bare TiN(100), reaction SiH3(NSi2H6) → SiH2(NSi2H6)* + H* at a full inhibitor layer of aniline (bound by aniline → C6H6N* + ½ H2; 4.5 per nm²), 1.78 nm² cell by optB88-vdW//r2SCAN+rVV10 (remark: not checked against measurements) → ΔETS (vs. separated reactants) 1.50 eV, TS energy on the inhibited surface relative to that on the uninhibited surface, each at its best site 2.05 eV, reaction energy before product desorption, relative to the separated reactants 1.48 eV